HfRu₃C in Pm-3m, under biaxial strain of +0.8% in the (110) plane by LAK → calculated band gap 0.00 eV
W3MoO12 in I4mm, at 12 GPa by GW (G0W0 from HSE06) → calculated band gap 1.48 eV